Calculated properties

TiN in No. 225, random substitution of nitrogen by chlorine, 2.9 defects per 100 lattice sites, i.e. 6% of the N sublattice | r2SCAN on PBEsol geometries | approximate Ti share of the projected DOS at the Fermi level: 90 % | approximate N share of the projected DOS at the Fermi level: 9 % | approximate Cl share of the projected DOS at the Fermi level: 0.0 %
PdSi in No. 62, randomly located silicon vacancy defects (V_Si), 6.2 defects per 100 lattice sites, i.e. 12% of the Si sublattice | r2SCAN on PBEsol geometries (remark: a cell changed shape, which a film might not allow) | approximate Si share of the projected DOS at the Fermi level: 22 % | approximate Pd share of the projected DOS at the Fermi level: 78 %
Pd2Si in No. 189, random substitution of silicon by palladium, 12.2 defects per 100 lattice sites, i.e. 37% of the Si sublattice | r2SCAN on PBEsol geometries (remark: the lattice partly rebuilt itself on relaxing; a cell changed shape, which a film might not allow) | approximate Si share of the projected DOS at the Fermi level: 6 % | approximate Pd share of the projected DOS at the Fermi level: 94 %
Ir in No. 225, randomly located nitrogen interstitial defects (N_i), concentration of 5.8 per 100 host sites | r2SCAN on PBEsol geometries | approximate Ir share of the projected DOS at the Fermi level: 99 % | approximate N share of the projected DOS at the Fermi level: 1 %